DFT results

Task: estimate the DFT (r2SCAN) result for a neutral vacant Cl site (VCl) (4-fold site) in triclinic KGeCl3 (space group P-1, triclinic) (30-atom cell, μ_i = μ_i(pure element)).
Answer: formation energy 2.9 eV

Q: What does BEEF-vdW give for a neutral vacant Al site (VAl) (site 6 of 6) in rhombohedral InAl6Sb7 (space group R3m, rhombohedral) (42-atom cell, μ_i = μ_i(pure element)) (remark: doubtful: it includes the strain energy of another functional's geometry)?
A: The formation energy is 2.2 eV.

Task: estimate the DFT (r2SCAN) result for a neutral vacant Sb site (VSb) (4-fold site) in rhombohedral RbMg4Sb3 (space group R-3m, rhombohedral) (32-atom cell, μ_i = μ_i(pure element)).
Answer: formation energy 3.2 eV

Q: What does vdW-DF-C09 give for a neutral vacant Sb site (VSb) in trigonal Zr5Sb3S (space group P-31m, trigonal) (54-atom cell, μ_i = μ_i(pure element)) (remark: doubtful: it includes the strain energy of another functional's geometry)?
A: The formation energy is 3.7 eV.

Task: estimate the DFT (PBEsol) result for a neutral Nb vacancy in TaNb4Ga3 (space group C2/c) (32-atom cell, from the pure elements).
Answer: formation energy 3.0 eV

Task: estimate the hybrid DFT (HSE06) result for a neutral Zr-on-Mg antisite (site 4 of 5) in CaMg14Zr (space group P4/mmm) (32-atom cell, from the pure elements) (remark: doubtful: it includes the strain energy of another functional's geometry).
Answer: formation energy 0.3 eV

Q: What does DFT (PBEsol) give for a neutral vacant Sb site (VSb) in cubic Co4SnSb12 (space group Im-3, cubic) (34-atom cell, μ_i = μ_i(pure element)) (remark: doubtful)?
A: The formation energy is -0.6 eV.

Q: What does r2SCAN+SOC give for a neutral Ag antisite on the P site (AgP) (site 1 of 3) in tetragonal Sr2AgCu3P4 (space group P-4m2, tetragonal) (30-atom cell, μ_i = μ_i(pure element)) (remark: doubtful: it includes the strain energy of another functional's geometry)?
A: The formation energy is 0.3 eV.

Task: estimate the DFT (r2SCAN) result for a neutral Cu vacancy (7-fold site) in Sc3Cu7Zn2 (space group C2/m) (36-atom cell, from the pure elements).
Answer: formation energy 1.4 eV

Task: estimate the DFT (r2SCAN) result for a neutral vacant Ce site (VCe) in cubic Ba2CePtO6 (space group Fm-3m, cubic) (40-atom cell, μ_i = μ_i(pure element)).
Answer: formation energy 12.7 eV

Q: What does hybrid DFT (HSE06) give for a neutral Y antisite on the Ni site (YNi) (site 1 of 3) in tetragonal Y2Ni4AuAs3 (space group P-4m2, tetragonal) (30-atom cell, μ_i = μ_i(pure element)) (remark: doubtful: it includes the strain energy of another functional's geometry)?
A: The formation energy is 1.0 eV.

Task: estimate the DFT (r2SCAN) result for a neutral Zn antisite on the As site (ZnAs) in tetragonal ZnAs2 (space group I4_122, tetragonal) (zinc-rich, 24 atoms/cell) (remark: doubtful).
Answer: formation energy 1.8 eV

Task: estimate the SCAN+rVV10 result for a neutral Tl interstitial (Tl_i) in tetragonal NaTl2MnCl6 (space group I4/m, tetragonal) (30-atom cell, μ_i = μ_i(pure element)) (remark: doubtful: it includes the strain energy of another functional's geometry).
Answer: formation energy -0.4 eV

Q: What does DFT (PBEsol) give for a neutral vacant Gd site (VGd) (site 2 of 4) in rhombohedral Sr3Gd4O9 (space group R3, rhombohedral) (32-atom cell, μ_i = μ_i(pure element))?
A: The formation energy is 10.7 eV.

Q: What does DFT (r2SCAN) give for a neutral vacant Nb site (VNb) (site 4 of 6) in orthorhombic Nb13Au3 (space group Pmmm, orthorhombic) (niobium-rich, 32 atoms/cell)?
A: The formation energy is 2.9 eV.

Q: What does r2SCAN+SOC give for a neutral Pt-on-Zn antisite in HfRhPtZn (space group I-4m2) (32-atom cell, from the pure elements) (remark: doubtful: it includes the strain energy of another functional's geometry)?
A: The formation energy is -0.1 eV.

Task: estimate the PET-OMat-S (machine-learned potential) result for neutral He at an interstitial site (He_i) in β-Hg (32-atom cell, μ_i = μ_i(pure element)).
Answer: formation energy 0.3 eV

Task: estimate the MACE-MPA-0 (machine-learned potential) result for a neutral vacant Mo site (Va_Mo) (site 1 of 2) in trigonal WMo2VTe8 (space group P3m1, trigonal) (36-atom cell, μ_i = μ_i(pure element)) (remark: doubtful: it includes the strain energy of another functional's geometry).
Answer: formation energy 2.1 eV

Q: What does N12 give for a neutral vacant F site (VF) in trigonal CsAgZrF6 (space group P312, trigonal) (54-atom cell, μ_i = μ_i(pure element)) (remark: doubtful: it includes the strain energy of another functional's geometry)?
A: The formation energy is 5.7 eV.

Task: estimate the PET-OMat-S (machine-learned potential) result for a neutral Se antisite on the Te site (SeTe) (site 3 of 3) in monoclinic WMo3Se5Te3 (space group Pm, monoclinic) (24-atom cell, μ_i = μ_i(pure element)) (remark: doubtful: it includes the strain energy of another functional's geometry).
Answer: formation energy -0.7 eV

Q: What does mBEEF give for a neutral vacant S site (VS) (site 2 of 4) in monoclinic Mg3Zn3S4Se2 (space group Cm, monoclinic) (36-atom cell, μ_i = μ_i(pure element)) (remark: doubtful: it includes the strain energy of another functional's geometry)?
A: The formation energy is 4.6 eV.

Task: estimate the MACE-MPA-0 (machine-learned potential) result for a neutral vacant Pd site (VPd) (9-fold site) in trigonal YScPd (space group P31m, trigonal) (27-atom cell, μ_i = μ_i(pure element)).
Answer: formation energy 3.0 eV

Q: What does DFT (r2SCAN) give for a neutral Hf-on-Sb antisite in Hf6VSb2 (space group P31m) (27-atom cell, from the pure elements)?
A: The formation energy is 3.1 eV.

Q: What does MACE-MPA-0+D3(BJ) (machine-learned potential) give for neutral Cu at an interstitial site (Cu_i) in monoclinic K4HClBr2 (space group P2/m, monoclinic) (32-atom cell, μ_i = μ_i(pure element))?
A: The formation energy is 1.9 eV.

Task: estimate the hybrid DFT (HSE06) result for a neutral vacant S site (VS) (site 3 of 4) in monoclinic Mg2Zn3S4Se (space group Cm, monoclinic) (30-atom cell, μ_i = μ_i(pure element)).
Answer: formation energy 4.1 eV

Task: estimate the DFT-LDA result for a neutral Se vacancy in a sheet of Nb3Se2 (45-atom cell, Nb-rich) (remark: doubtful: it includes the strain energy of another functional's geometry).
Answer: formation energy 1.4 eV

Task: estimate the DFT (r2SCAN) result for a neutral Fe antisite on the Co site (FeCo) in tetragonal LaFeCoB2 (space group I-4m2, tetragonal) (25-atom cell, μ_i = μ_i(pure element)).
Answer: formation energy 0.8 eV

Task: estimate the DFT (r2SCAN) result for a neutral vacant Ag site (VAg) in tetragonal HfPd2Ag (space group P4/mmm, tetragonal) (32-atom cell, μ_i = μ_i(pure element)).
Answer: formation energy 1.0 eV

Q: What does PET-OMat-S (machine-learned potential) give for a neutral Al antisite on the In site (AlIn) in orthorhombic In2GaAl4P7 (space group Imm2, orthorhombic) (28-atom cell, μ_i = μ_i(pure element))?
A: The formation energy is -0.8 eV.

Task: estimate the TM result for a neutral Sb vacancy (next to 4 Sc, 4 Y and 1 Zr) in YSc2ZrSb2 (space group I4mm) (30-atom cell, from the pure elements) (remark: doubtful: it includes the strain energy of another functional's geometry).
Answer: formation energy 4.4 eV

Q: What does DFT (PBEsol) give for a neutral As antisite on the Al site (AsAl) (next to 1 As and 3 P) in orthorhombic GaAl6P4As3 (space group Imm2, orthorhombic) (28-atom cell, μ_i = μ_i(pure element))?
A: The formation energy is 2.5 eV.

Q: What does HSE06+D3(BJ) give for a neutral vacant Zr site (VZr) in trigonal Hf2Zr2NbS10 (space group P-3m1, trigonal) (45-atom cell, μ_i = μ_i(pure element)) (remark: doubtful: it includes the strain energy of another functional's geometry)?
A: The formation energy is 7.4 eV.